Computed values

crystal  method  remark  nearest O neighbor distance at the minimum-energy binding site [Å]  height h at the preferred adsorption site, above the top atom of the clean surface [Å]  Bader charge at the preferred adsorption site [e]  abs(m_s) of the adatom from Hirshfeld partitioning, lowest-energy adsorption site [μ_B]
a single Zr adatom on TiN(111), with a full layer of O in the places of the next N  r2SCAN+rVV10  an idealized termination  2.00  1.21  1.85  0.63